Computed values

Crystal & Symmetry & Case & Method & Computed E_LUMO − E_HOMO [eV] & Total magnetic moment per cell [μ_B] & Maximum site-projected spin moment [μ_B] \\
\hline
CsBiNb2O7 & Pmc21 & N substituting for O (site 4 of 4), 1 in 28 & LC-ωPBE & 7.346 & 1 & 0.562 \\